compound  case  method  remark  work of cleaving inside the CoSi2, leaving its interfacial layer attached [J/m²]
coincidence interface of Si-terminated CoSi2(111) with Ti(0001)  matched at 7:12 surface cells, rotated by 10.9°, Ti strained by -2.2% and -2.2%  DFT (PBEsol)  not checked against measurements; an idealized interface; the partner has distorted; the interface was relaxed in a higher electronic state; its electronic or magnetic state is unsure  3.47
coincidence interface of Si-terminated CoSi2(111) with two sheets of graphene  matched at 3:7 surface cells, rotated by 10.9°, graphene strained by 0.1% and 0.1%  RPBE+D4  not checked against measurements; an idealized interface  4.55
coincidence interface of Si-terminated CoSi2(111) with N-terminated wurtzite AlN(000-1)  matched at 9:13 surface cells, rotated by 13.9°, AlN strained by 0.7% and 0.7%  RPBE  not checked against measurements; an idealized interface  2.19
coincidence interface of Si-terminated CoSi2(111) with Ta-terminated WC-type TaN(0001)  matched at 7:12 surface cells, rotated by 10.9°, TaN strained by -2.2% and -2.2%  r2SCAN meta-GGA  not checked against measurements; an idealized interface  2.96